Task: estimate the r2SCAN and PBEsol result for GdLu3S6 (space group P21/m).
Answer: electronic permittivity 7.66, ionic permittivity 9.36, refractive index 2.77, birefringence 0.055, reflectance below the gap 0.220 and electronic polarisability 36.5 Å³ per formula unit

Task: estimate the HSE06 hybrid DFT result for MgGeP2 (space group P-4m2).
Answer: electronic permittivity 8.19, refractive index 2.86, birefringence 0.133, reflectance below the gap 0.232 and electronic polarisability 14.8 Å³ per formula unit

Task: estimate the r2SCAN+U and HSE06 result for Cu2Fe2Ge4O13 (space group P2_1/m).
Answer: electronic permittivity 3.72, ionic permittivity 5.44, refractive index 1.93, birefringence 0.135, reflectance below the gap 0.101 and electronic polarisability 28.5 Å³ per formula unit

Task: estimate the HSE06 hybrid DFT result for NaCu2O2 (space group Pnma).
Answer: electronic permittivity 4.62, refractive index 2.15, birefringence 0.507, reflectance below the gap 0.133 and electronic polarisability 7.72 Å³ per formula unit

Q: What does r2SCAN meta-GGA give for SrCaLaBiO6 (space group Pc)?
A: The electronic permittivity is 4.16, the ionic permittivity is 15.0, the refractive index is 2.04, the birefringence is 0.036, the reflectance below the gap is 0.117 and the electronic polarisability is 18.3 Å³ per formula unit.

Q: What does HSE06 hybrid DFT give for SnO (space group Pca2_1)?
A: The electronic permittivity is 5.99, the refractive index is 2.45, the birefringence is 0.042, the reflectance below the gap is 0.176 and the electronic polarisability is 5.67 Å³ per formula unit.
In experiments on SnO (P4/nmm), the refractive index is 2.78 (at 589 nm).

Q: What does r2SCAN meta-GGA give for scheelite-type LiBiF4?
A: The electronic permittivity is 2.77, the ionic permittivity is 16.0, the refractive index is 1.67, the birefringence is 0.082, the reflectance below the gap is 0.062 and the electronic polarisability is 6.91 Å³ per formula unit.

Task: estimate the HSE06 hybrid DFT result for K2NaNiF6 (space group I4/mmm).
Answer: electronic permittivity 2.18, refractive index 1.48, birefringence 0.026, reflectance below the gap 0.037 and electronic polarisability 9.15 Å³ per formula unit

Task: estimate the HSE06 hybrid DFT result for NH4CsF2 (space group Pnma).
Answer: electronic permittivity 2.08, refractive index 1.44, birefringence 0.020, reflectance below the gap 0.033 and electronic polarisability 6.41 Å³ per formula unit

Q: What does r2SCAN meta-GGA give for RbAsF6 (space group R-3)?
A: The electronic permittivity is 1.97, the ionic permittivity is 2.61, the refractive index is 1.40, the birefringence is 0.012, the reflectance below the gap is 0.028 and the electronic polarisability is 7.01 Å³ per formula unit.

Task: estimate the r2SCAN meta-GGA result for Li8Ta2O9 (space group P-1).
Answer: electronic permittivity 3.46, ionic permittivity 13.1, refractive index 1.86, birefringence 0.046, reflectance below the gap 0.090 and electronic polarisability 19.3 Å³ per formula unit

Q: What does HSE06 hybrid DFT give for Fe2ScSnO6 (space group P1)?
A: The electronic permittivity is 4.59, the refractive index is 2.14, the birefringence is 0.067, the reflectance below the gap is 0.132 and the electronic polarisability is 14.7 Å³ per formula unit.